Calculated properties

r2SCAN+rVV10 gives the band of the antisymmetric C-H stretch of CH3 bonded to O (6 modes per cell) at the reacting site after the step O-H* + Hf(OMe)4 → O-Hf(OMe)3* + MeOH on hydroxylated (-111) surface of monoclinic HfO2 with 2.3 terminal OH/nm² and 2.3 bridging OH/nm² (cell covering 1.3 square nanometres) (remark: the product may have lower forms) an average length of the stretching bonds of 1.095 angstrom and a bond-parallel Cartesian force constant k∥ between the two bonded atoms of 29.3 eV/Å².